Simulation summary

amorphous form of InGaZnO₄, O atom (bonded to 1 Ga and 2 Zn; 3.58 Å from the defect) at interstitial H (charge +1; as a hydroxyl; nearest metals Zn at 2.3 Å, Zn at 2.5 Å, In at 2.5 Å, In at 2.6 Å and In at 2.8 Å) by r²SCAN (remark: such values missed their lab check; a learned potential made the glass) -> quadrupole coupling C_Q of ¹⁷O 4.60 MHz, field-gradient asymmetry η 0.39